According to MACE-MPA-0+D3(BJ) (machine-learned potential), CaMg2Sb2 (space group P-3m1) (uniaxially strained by +2.4% along [1-100]) has an energy relative to the unstrained cell of 3.074 meV/atom and a uniaxial stress, positive in tension of 1.484 GPa.
At the PW91 level, W2MoO9 (space group Cmmm) (+0.75% [100]/[010] shear strain) shows an energy relative to the unstrained cell of 0.682 meV/atom and a shear stress of 2.069 GPa.
At the PBE+D3(BJ) level, ordered SnS1.5Se0.5 (space group P3m1) ((0001) plane strained biaxially by -0.75%) shows an energy relative to the unstrained cell of 1.170 meV/atom and a mean in-plane stress, positive in tension of -1.081 GPa.
At the PET-MAD-S 1.6 (machine-learned potential) level, Hf3CN2 (space group P6_322) ((0001) plane strained biaxially by +0.8%) shows an energy relative to the unstrained cell of 2.525 meV/atom and a mean in-plane stress, positive in tension of 4.197 GPa.